DFT results

Within PBE+D2, a 2D sheet of 3R-MoS2 (2 layers) (remark: doubtful) is found to have an electron affinity (EA) of 4.14 eV. As measured, MoS2 (P63/mmc) has an electron affinity of 4 eV.

Within DFT (PBE), the (11-20) HfSiC2 surface (space group R3m) (6.6 Å film) is found to have an electron affinity (EA) of 2.94 eV.

The neutral point defect V_{S} (6-fold site) in CrCuS2 (space group R3m) (28-atom cell, from the pure elements) was studied in PET-OMat-S (machine-learned potential), where its E_form equals 2.48 eV.

The point defect Cd_{Ga} in GaSc2N3 (space group I4/mmm) (1 in 5) was studied in vdW-DF-cx (remark: doubtful: it includes the strain energy of another functional's geometry), where its substitution energy E_sub equals 1.85 eV.

Within SevenNet-l3i5 (machine-learned potential), a neutral F interstitial in BaMg2Bi2 (space group P-3m1) (under +1.5% of biaxial strain in the (0001) plane, 30-atom cell, from the pure elements) is found to have an E_form of -4.14 eV.

Within HSE06@PBE, the (11-20) NaNCO surface (space group R3m) (5.2 Å film) is found to have an electron affinity (EA) of 1.21 eV.

the (11-20) CuPt-ordered Ga2PAs surface (space group R3m) (4.0 Å film) was studied in revPBE, where its surface formation energy equals 0.40 J m⁻².

As2S2Se (space group I41md) was studied in rev-vdW-DF2, where its cell volume per atom equals 27.0 Å^3/atom.

The (100) surface of BaCaZr2O6 (space group Imm2) (5.8 Å film) was studied in rigid-ion Morse (force field), where its surface formation energy equals 1.76 J m⁻².

A neutral Al interstitial in Al3As2Sb (space group P3m1) (24-atom cell, from the pure elements) was studied in DFT (r2SCAN), where its E_form equals 3.10 eV.

A 2D sheet of AlN (space group P-6m2) (3 layers) was studied in SCAN, where its IP equals 5.27 eV. Experimentally, AlN (P63mc) has an ionisation energy of 9.5 eV (air-exposed epitaxial film, unchanged after sputter and anneal, synchrotron ARUPS).

Cs3NbAl2C3 (space group P-62m) was studied in DFT (PBEsol) (remark: doubtful: it includes the strain energy of another functional's geometry), where its heat of formation equals 0.56 eV/atom.